DFT results

With r2SCAN, we obtain for pyrite cobalt disulphide a bulk modulus B$_{0}$ of 117 GPa. In experiments on it, the bulk modulus is 118.3 GPa (cattierite, single crystal, linear P-V fit to 3.6 GPa, static compression). With r²SCAN, from the optical spectrum, we obtain for Mo$_{7}$TaK$_{8}$O$_{24}$ (space group P4/mmm) a plasma frequency of the Drude term of 3.92 eV. Calculations on HfGeS$_{4}$ (space group C2/m) with r2SCAN yield a shear modulus μ of 13 GPa and a modulus of elasticity in tension of 32 GPa. With r2SCAN, we obtain for UNi3 (space group P63/mmc) a v$_{F}$ of 1.52 10⁵ m/s. With r²SCAN, for the best-conducting or the mean polarisation, we obtain for PbTlK (space group P4/nmm) (remark: above a zero of ε1 at 1.73 eV that is too damped to count) a lowest plasmon energy ħω_p (highest-conductivity or averaged polarization) of 10.09 eV. Calculations on SnGaLaSrO$_{6}$ (space group Pc) with HSE06 yield a mean atomic volume of 12.5 Å^3/atom. Calculations on AlMgBO$_{4}$ (space group Imma) with r2SCAN yield a calculated minimum direct band gap of 5.74 eV. With r²SCAN+D4, we obtain for Si3C2S2 (space group P-4m2) (temperature: 300) a κ$_{L}$ along c at 300 K (r2SCAN-BTE) of 6.47 W/mK. Calculations on LuGaO3 (space group P63cm) (temperature: 300) with r2SCAN yield a r2SCAN Boltzmann-transport lattice thermal conductivity κ$_{l}$ along the best-conducting direction at 300 K of 16.88 W/mK, an isotopically pure average lattice thermal conductivity at 300 K (r2SCAN, BTE) of 15.41 W/mK, a r2SCAN BTE 4ph share of heat-carrying phonon scattering at T = 300 K of 3.9 %, a mean free path above which phonons carry half of the heat at 300 K (Boltzmann transport, r²SCAN) of 133.7 nm, a r2SCAN-BTE κ$_{l}$ ∥ a at 300 K of 14.41 W/mK and a b-axis lattice thermal conductivity at 300 K from the Boltzmann transport equation with r2SCAN of 14.41 W/mK. With r2SCAN, we obtain for CuAu3Ga4Al4 (space group P-43m) a red-green coordinate a* minus yellow-blue coordinate b* of 21. With HSE06+D3, we obtain for KPbLaSn2Te5 (space group R3m) a calculated bandgap of 0.72 eV. With r²SCAN+rVV10, we obtain for BaZrCl6 (space group R-3) an E$_{form}$ of -2.46 eV atom⁻¹.